Mg2AuIn in P4/mmm; r²SCAN+rVV10; formation energy -0.34 eV per atom
YSc3Ga2N6 in P2/m; DFT (PBEsol); formation energy -1.28 eV per atom
HfIn2 in P4/mmm; RPA@r²SCAN; formation energy -0.10 eV per atom
NbPd6Ga in P4/mmm; DFT-LDA (remark: doubtful: it includes the strain energy of another functional's geometry); formation energy -0.53 eV per atom